r2SCAN+rVV10 gives a surface Ir atom (bonded to 9 Ir, and to C of the adsorbate; 1.1 Å below the adsorbate-free surface's top heavy atom) beside reacted CF (split into CO (with O from the slab, on Ir) and F (on Ir)) on O-covered Ir(111) (0.25 ML, fcc sites, 2×2) (surface coverage 0.98 nm⁻²) (remark: other products may be lower) a smallest bond length d(Ir–Ir) of 2.72 Å, a longest Ir–Ir bond of 2.83 Å and an Ir–C bond length to the adsorbate of 1.85 Å.